DFT results

Within HISS, Fe₃Pd₄Ni in I4/mmm is found to have a magnetic moment of 1.52 μB per atom.
A slab model of the (100) surface of CaFeNiAs₂ (~8 Å thick, outermost As replaced by Sb) was studied in HSE06, where its magnetic moment equals 0.62 μB per atom.
Within HSE12, Co₄Ga₃Ge in P4/mmm is found to have a magnetic moment of 0.52 μB per atom.
Within r2SCAN+rVV10, a PtNiF₂(112̄0) slab in R3̄m (8.4 Å thick film) is found to have a magnetic moment of 0.64 μB per atom.
Within LDA+U, a sheet of VOBr2 in Immm (3 layers) is found to have a magnetic moment of 0.25 μB per atom.
a MnAl(110) slab in Pm3̄m (18.5 Å thick film) was studied in r²SCAN, where its magnetic moment equals 1.68 μB per atom.
Within GGA-PBEsol, a CaCoPdGe₂(100) slab in I4̄m2 (6.1 Å thick film) (remark: doubtful) is found to have a magnetic moment of 0.04 μB per atom.
The (100) surface of Fe4RhPd4 in I4/mmm (7.9 Å film) was studied in GGA-PBEsol, where its magnetic moment equals 1.49 μB per atom.
Within PBEsol+SOC, a NdCoAsO(101) slab in P4/nmm (3.5 Å thick film) (remark: doubtful: the run may have ended in a false, metastable or unconverged electronic or spin state) is found to have a magnetic moment of 0.84 μB per atom.
a V₂FePt₃(010) slab in Cmmm (5.7 Å thick film) was studied in GGA-PBEsol (remark: not the ground state; doubtful), where its magnetic moment equals 0.19 μB per atom.
CrFe2Al in P4/mmm was studied in r²SCAN, where its magnetic moment equals 0.28 μB per atom. Experimentally, CrFe2Al (L2_1, Fm-3m) has a saturation moment per atom of 0.417 μB.
Within r²SCAN, a CoPt₄Zn(110) slab in P4/mmm (5.8 Å thick film) is found to have a magnetic moment of 0.51 μB per atom.
Within SCAN+rVV10, ordered OsAl₀.₅In₀.₅O₄ in P1̄ is found to have a magnetic moment of 0.17 μB per atom.
Within mBEEF, a U₂RhC₂(001) slab in I4/mmm (18.5 Å thick film) is found to have a magnetic moment of 0.54 μB per atom.
A (100) film of Fe5Pt5Pd2 (about 12 Å thick (on the ordered crystal's own axes)) was studied in HSE06, where its magnetic moment equals 1.60 μB per atom.
ZrMnPt₂ in I4/mmm was studied in LDA, where its magnetic moment equals 0.87 μB per atom.
A slab model of the (110) surface of MnCoPtGa (~8 Å thick, outermost Co replaced by Fe) was studied in SOGGA, where its magnetic moment equals 1.35 μB per atom.
The (110) surface of V5MoFe4 in P4/mmm (4.1 Å film) was studied in GGA-PBEsol, where its magnetic moment equals 0.08 μB per atom.
Within HSE06, a (110) film of Cs2CrF6 (about 13 Å thick, with Cl for the outermost F) is found to have a magnetic moment of 0.22 μB per atom.
Within vdW-DF, Li₂IrCl₆ in R3̄ (remark: doubtful: the smearing may have much effect on the result) is found to have a magnetic moment of 0.05 μB per atom.
The (010) surface of Ba2MnB2O6 in C2/m (8.0 Å film) was studied in r2SCAN+rVV10 (remark: not the ground state), where its magnetic moment equals 0.45 μB per atom.
a WCo₃(100) slab in I4/mmm (8.9 Å thick film) was studied in GGA-PBEsol, where its magnetic moment equals 0.33 μB per atom.
Within GGA-PBEsol, a monoclinic TbHO₂(010) slab (7.3 Å thick film) is found to have a magnetic moment of 1.50 μB per atom.
The (100) surface of Ni8Cu3 in C2/m (7.5 Å film) was studied in HSE06, where its magnetic moment equals 0.65 μB per atom.